First-principles data

According to ωB97X-D3(BJ), gaseous TiCl3(OtBu)⁻ (doublet, anion of: (tert-butoxo)trichlorotitanium) has a shortest distance from the central titanium atom to a ligand chlorine atom of 2.308 Å, a longest centre–ligand distance r_max(Ti–Cl) of 2.325 Å, a titanium–oxygen distance of 1.817 Å, a minimum Cl-Ti-Cl angle of 107 degrees, a largest chlorine–titanium–chlorine bond angle of 110 degrees and a smallest Cl–Ti–O valence angle of 104 degrees.

According to ωB97X-D3(BJ), gaseous TiCl4(OH2)⁺ (doublet, cation of: aquatetrachlorotitanium) has a shortest distance from the central titanium atom to a ligand chlorine atom of 2.111 Å, a longest centre–ligand distance r_max(Ti–Cl) of 2.321 Å, a titanium–oxygen distance of 2.082 Å, a minimum Cl-Ti-Cl angle of 67 degrees, a largest chlorine–titanium–chlorine bond angle of 133 degrees and a smallest Cl–Ti–O valence angle of 84 degrees.